DFT results

formula, symmetry, functional, magnetization M [μB/atom]
RhPS, "P213, #198", r2SCAN+rVV10, 0.0